| compound | symmetry | system | theory | bulk elastic modulus [GPa] |
|---|---|---|---|---|
| manganotapiolite (manganese tantalate) | - | - | r2SCAN | 194 |
| PdAg₂₄Sn₇ intermetallic | Imm2 | - | r2SCAN | 92 |
| scandium tantalum carbide ScTa₃C₄ | Cmmm | - | r2SCAN | 296 |
| quaternary Heusler CoMnNiSn | - | - | r2SCAN | 154 |
| aluminum niobate (AlNbO₄) | Pbcn | - | r2SCAN | 249 |
| MnP-type palladium monosilicide | - | - | r2SCAN | 163 |
| scandium zirconium antimonide ScZr₃Sb₂ | I4mm | - | r2SCAN | 98 |
| AuAlS2 | P63/mmc | - | r2SCAN+rVV10 | 91 |
| Ba₄KOSb₃ | I4/mcm | - | r2SCAN+rVV10 | 29 |
| HgBe2Te3 | Cc | - | r2SCAN+rVV10 | 54 |
| Sc5SbSe4 | Immm | - | r2SCAN | 83 |
| NaH₈BC₄O₄ | C2/c | - | r2SCAN+rVV10 | 14 |
| barium copper scandium oxide Ba₂CuScO₄ | P4/mmm | - | r2SCAN | 97 |
| scandium ruthenium silicide Sc₂RuSi₂ | C2/m | - | r2SCAN | 129 |
| cesium lead oxide Cs₂PbO₃ | Cmcm | - | r2SCAN | 42 |
| scandium aluminum carbide Sc₂AlC | P6₃/mmc | no spin | r2SCAN | 92 |
| scandium tin telluride Sc₁₀Sn₃Te₃ | P6̄2m | - | r2SCAN | 74 |
| Ta₄Fe₃ intermetallic | P6/mmm | - | r2SCAN+rVV10 | 206 |
| lanthanum bismuth oxide La₃BiO₆ | Ia3̄ | - | r2SCAN | 118 |
| lanthanum cobalt antimonide LaCoSb₂ | P4/nmm | - | r2SCAN | 70 |
| samarium tritelluride (SmTe₃) | Cmcm | - | r2SCAN+D4 | 43 |
| hafnium sulfide Hf₂S₃ | C2/m | - | LDA | 97 |
| MoMn₈Ni₉Al₁₈ intermetallic | C2/m | - | r2SCAN | 130 |
| Ta24NbW7 | Fm-3m | - | r2SCAN | 223 |
| Sm10Te19 | P42/n | - | r2SCAN+rVV10 | 61 |
| BaPdBi | Pnma | - | r2SCAN | 48 |
| TaNi3 | Pmmn | - | r2SCAN | 244 |
| TiWSi | P-62m | - | r2SCAN | 209 |
| Bi₂GeTe₄ | R3m | - | r2SCAN+rVV10 | 31 |
| Cu6MoO8 | Pm-3 | - | r2SCAN | 168 |
| WRu₂ intermetallic | Cmcm | - | r2SCAN | 328 |
| Ba3Te4O11 | P-1 | - | r2SCAN | 33 |